First-principles data

compound  space group  system  theory  non-dissociative H$_{2}$O adsorption energy with the RPBE functional [eV]
Al$_{3}$B$_{2}$Ru$_{4}$  P4/mmm, #123  (100)-oriented surface  RPBE  -0.41